DFT results

trigonal ordered K₁.₅Na₁.₅Bi (112̄0) surface (P3m1), 11.3 Å thick layer by HSEsol (remark: doubtful: it includes the strain energy of another functional's geometry) → surface formation energy 0.29 J/m^2